First-principles data

According to PET-OMat-S (machine-learned potential), orthorhombic HfPSe [Immm, #71] has an incompressibility of 105 GPa. At the PBEsol level, cubic LiLuPtGe [F-43m, #216] (on the lattice of LiLuNiGe) shows an incompressibility of 191 GPa. According to PBEsol, Au7Pt2 [P-31m] has a density of electronic states g(E) within roughly 0.2 eV on either side of the Fermi level of 0.417 states/eV per atom. At the PBEsol level, tetragonal Rb₂CdSiTe₄ [I-42m, #121] shows a calculated band gap of 1.1 eV. At the r²SCAN+D3(BJ) level, NS2 [P42nm] shows an atomic volume of 19 Å³ per atom. At the PBEsol level, hexagonal ErV₂ [P6/mmm, #191] shows an E_form of 0.5 eV per atom. According to PET-OMat-S (machine-learned potential), tetragonal WNi₅Al₄ [P4/mmm, #123] has an E_form of -0.5 eV per atom. At the vdW-DF-cx level, hexagonal Co₆BSn₂ [P-62m, #189] (on the lattice of Co6BGe2) shows a total magnetic moment per atom of 0.4 Bohr magnetons per atom. At the PET-OMAD-S (machine-learned potential) level, monoclinic Cd₃Be₂STe₄ [Cm, #8] (+4.5% shear strain between [010] and [100]) shows an energy relative to the unstrained structure of 2.607 meV atom⁻¹ and a shear stress component of 0.691 GPa. At the PBEsol+DMFT level, tetragonal Pb₂Ti₂O₅ [P4/mmm, #123] shows a largest lasting magnetic moment of any d shell in the paramagnetic regime of 0.111 μB, a largest unscreened (instantaneous) d-shell local moment of 1.240 μB and a mass enhancement m*/m of 1.199. According to rVV10, monoclinic antimony pentachloride [P2₁/c, #14] (at 4 GPa) (remark: without LO-TO splitting) has an ω_max(Γ) of 367 cm⁻¹. At the r²SCAN level, monoclinic Pt₄MgGa₅ [Cm, #8] (+2% uniaxial strain along [001]) shows an atomic volume of 17 Å³ per atom. According to SevenNet-0 (machine-learned potential), scheelite-type BaWO4 [I41/a] (-1% biaxial strain in the (100) plane) has an atomic volume of 17 Å³ per atom. At the PET-MAD-S 1.6 (machine-learned potential) level, orthorhombic Ga₂Al₄P₃Sb₃ [Pmm2, #25] shows an E_form of -0.4 eV per atom. At the HSE06 level, hexagonal Ti₂RuC [P6₃/mmc, #194] shows a calculated band gap of 0.0 eV. According to HSE06+D3, rhombohedral ordered BiSbS₀.₅Te₂.₅ [R3m, #160] (+1% uniaxial strain along [11-20]) has a cell length c of 60.79 angstrom, a density ρ of 6.915 g/cc, a mean NN distance of 2.977 angstrom, a shortest Bi–X distance (X in the first shell) of 2.752 angstrom, a longest Bi–X distance (X = first-shell neighbor) of 3.208 angstrom and an average transverse strain of -0.335 %. According to SevenNet-0 (machine-learned potential), MoP2 [Cmc21] has an atomic volume of 15 Å³ per atom. According to HSE06, CaAgTeF [P4/nmm] has an atomic volume of 21 Å³ per atom. According to HSE06, tetragonal ordered Cs₀.₂₅Rb₀.₂₅K₀.₅SrBi [I4mm, #107] (+1.6% biaxial strain in the (001) plane) has an average electron effective mass of 0.17 m_e. According to evGW0@r²SCAN, rhombohedral ordered Si₀.₃₇₅Ge₀.₆₂₅ [R3m, #160] has a calculated band gap of 0.9 eV. According to GW (G0W0 from HSE06), monoclinic B₆P₅As [Cm, #8] (+2.25% shear strain between [001] and [010]) has a calculated smallest direct gap of 2.252 eV. At the HSE06 level, rhombohedral CaY₂ZrO₆ [R3, #146] (+2.25% shear strain between [0001] and [11-20]) shows a calculated band gap of 6.3 eV. At the r²SCAN level, hexagonal Y₃Pt₂Ni₃ [P-62m, #189] shows a calculated band gap of 0.0 eV. At the r²SCAN+SOC level, trigonal CaSn₂S₃ [P-3m1, #164] shows a mh* (harmonic average over directions) of 0.200 m_e.